Simulation summary

compound  symmetry  case  functional  result
K2Pb2S3  I213  -  r²SCAN  cell volume per atom 32.1 Å^3/atom
BaAuSb  P6₃/mmc, no. 194  (10-12) surface  r2SCAN+rVV10  γ_surf 0.73 J/m²
ThGeS  P-3m1, no. 164  without spin polarization  r2SCAN+rVV10  calculated energy band gap 0.00 eV
NaZnAs  F-43m, no. 216  -  HSE  calculated minimum direct band gap 0.77 eV